DFT results

Q: What does LDA give for the (010) surface of Cu2ZnGeS2Se2 (space group Pmn21) (13.2 Å film)?
A: The electron affinity is 4.56 eV.

Task: estimate the r2SCAN result for a 2D sheet of RhBr$_{3}$ (space group C2/m, no. 12) (2L).
Answer: electron affinity 4.66 eV

Task: estimate the r2SCAN result for the (11-20) surface of PbSnTe2 (space group R-3m) (4.5 Å film).
Answer: electron affinity 3.60 eV

Q: What does HISS give for ZnCN$_{2}$(110) surface (space group I$\bar{4}$2d, no. 122) (6.2 Å thick layer) (remark: doubtful: the cells may differ in a second way, such as a distortion that only some of them made, so their differences needn't come from the stated change)?
A: The electron affinity is 2.01 eV.

Q: What does r2SCAN give for ordered Hg$_{0.5}$Zn$_{0.5}$S$_{0.75}$Se$_{0.25}$(010) surface (space group Cm, no. 8) (6.0 Å thick layer)?
A: The electron affinity is 4.07 eV.

Task: estimate the PBEsol+D3(BJ) result for ordered Cd$_{0.5}$Zn$_{0.5}$S$_{0.5}$Se$_{0.5}$(100) surface (space group Pmn2$_{1}$, no. 31) (4.0 Å thick layer).
Answer: electron affinity 3.33 eV

Task: estimate the r2SCAN result for a 2D sheet of ordered Hf$_{0.5}$Ti$_{0.5}$SSe (space group C2/m, no. 12) (4L).
Answer: electron affinity 5.58 eV

Q: What does PBEsol give for CsAuH$_{3}$(100) surface (space group I4/mmm, no. 139) (12.5 Å thick layer)?
A: The electron affinity is 2.25 eV.

Q: What does HSE06 give for CuAl$_{2}$AsSe$_{2}$(100) surface (space group I$\bar{4}$m2, no. 119) (7.9 Å thick layer)?
A: The electron affinity is 4.15 eV.

Q: What does r2SCAN+D4+SOC give for a sheet of CuC3NH4I (space group P-1) (2 layers)?
A: The electron affinity is 3.38 eV.

Q: What does HSEsol give for MgBi$_{2}$O$_{4}$(010) surface (space group C2/m, no. 12) (6.7 Å thick layer)?
A: The electron affinity is 2.75 eV.

Q: What does HISS give for K$_{2}$HgTe$_{2}$(010) surface (space group C2/m, no. 12) (14.1 Å thick layer)?
A: The electron affinity is 2.67 eV.

Task: estimate the MS0 result for ordered Mg$_{0.5}$Zn$_{0.5}$Se(010) surface (space group Pmc2$_{1}$, no. 26) (21.3 Å thick layer).
Answer: electron affinity 3.50 eV

Task: estimate the PBEsol result for Ba$_{3}$MgGe$_{2}$(010) surface (space group Ibam, no. 72) (15.3 Å thick layer).
Answer: electron affinity 1.94 eV

Q: What does HSE06+D3 give for a 2D sheet of YTeBr (space group Pmmn, no. 59) (2L)?
A: The electron affinity is 3.85 eV.

Task: estimate the HSE06 result for Mg$_{2}$AuGaSe$_{4}$(100) surface (space group I$\bar{4}$2m, no. 121) (14.8 Å thick layer).
Answer: electron affinity 4.61 eV

Q: What does r2SCAN+D4 give for the (100) surface of CdZn4O5 (space group I-4) (11.0 Å film)?
A: The electron affinity is 4.97 eV.

Q: What does HISS+SOC give for a thin film exposing the (100) face of CsHSe (with a thickness of about 10 Å, orientation given in the ordered crystal's own axes)?
A: The electron affinity is 1.11 eV.

Task: estimate the HSE06 result for LiEuO$_{2}$(100) surface (space group Pnma, no. 62) (16.9 Å thick layer) (remark: doubtful).
Answer: electron affinity 3.46 eV

Q: What does HSE06+D3 give for a 2D sheet of ordered Hf$_{0.5}$Zr$_{0.5}$S$_{2}$ (space group C2/c, no. 15) (2L)?
A: The electron affinity is 5.06 eV.

Q: What does r2SCAN+D4 give for monoclinic Ba$_{2}$BiSbO$_{6}$(010) surface (6.0 Å thick layer)?
A: The electron affinity is 2.48 eV.

Q: What does r2SCAN give for MgCd$_{2}$S$_{3}$(010) surface (space group Cmc2$_{1}$, no. 36) (7.1 Å thick layer)?
A: The electron affinity is 3.80 eV.

Task: estimate the HSE12 result for Li$_{6}$NCl$_{3}$(11$\bar{2}$0) surface (space group P$\bar{3}$m1, no. 164) (5.4 Å thick layer).
Answer: electron affinity 1.22 eV

Task: estimate the HSE06 result for a thin film exposing the (001) face of Y$_{2}$O$_{3}$ (ca. 13 Å thick, outermost yttrium exchanged for scandium).
Answer: electron affinity 1.44 eV